Simulation summary

formula; system; theory; remark; energy required to desorb the volatile reaction product [eV]
low-cristobalite SiO₂(101) carrying 4.9 single silanol (≡Si–OH) sites per nm²; etch step (*O)3SiF + HCl(g) + H2O(g) → (*O)2SiClF + *OH + H2O(g) (HCl breaking the Si-O back bond, with H2O as the proton's relay), 1.63 nm² cell; HSE06-D3(BJ)//r²SCAN+rVV10 with a ωB97M-V cluster correction; "not checked against measurements; a better way to the gas may need less"; 0.56